According to MACE-MPA-0 (machine-learned potential), Nb3Mo3Al2C4 (space group No. 164) has a compression modulus of 186 GPa.